DFT results

Within DFT-HSE06, La on Hf's site next to W on Hf's site in monoclinic HfO2 (P21/c) (charge +2, spin 1/2, about C1 symmetry, nucleus: Hf with 7 O at 2.00 to 2.57 Å, 2.19 Å from the atom with the most spin) (remark: the isotropic part lacks core polarization) is found to have an isotropic ¹⁷⁷Hf hyperfine coupling a of -26.4 MHz and an axial ¹⁷⁷Hf hyperfine coupling b (A∥ = a + 2b) of 0.93 MHz.